Computed values

## TiBa4N4 [P-1, no. 2], C at the N position, on the 2i (0.08, 0.64, 0.14) site
r²SCAN with HSE06 band edges results
photoluminescence linewidth at room temperature for recombination of a valence-band hole with the defect in charge state -1: 0.35 eV

## α-GaF3, Ge at the Ga position, growth conditions most conducive to defect formation
r²SCAN with HSE06 band edges results
E_form at the VBM (q = +1): -5.21 eV
E_form at the VBM (q = 0): 1.38 eV
E_form at the VBM (q = -1): 7.65 eV